When a 5-layer stack of BN in Ab Bc Ca Ac Ba stacking (stacking written from the bottom layer up, anion sites capitalized) is calculated with rev-vdW-DF2 (remark: not checked against measurements; this method probably binds layers somewhat too strongly), the binding energy per interface between layers is 21.24 meV/Å^2. When a 4-layer stack of GaSe in AbbA BccB AbbA BaaB stacking (sites lettered from the bottom, anions in capitals) is calculated with DFT-LDA (remark: not checked against measurements; the LDA lacks long-range dispersion), the binding energy per interface between layers is 8.85 meV/Å^2.